a-InGaZnO₄, O atom (bonded to 1 In, 1 Ga and 1 Zn; 3.82 Å from the defect) at interstitial H (charge -1; as H on metal; nearest metals Ga at 1.6 Å, Zn at 1.8 Å, Zn at 2.9 Å, Ga at 3.1 Å and Zn at 3.5 Å) by r2SCAN (remark: such values missed their lab check; a learned potential made the glass; usually not the lowest form at this charge; includes a lasting rearrangement of the glass; the sign means little, as η is near 1) => oxygen-17 quadrupolar coupling C_Q -4.75 MHz, quadrupolar asymmetry 0.90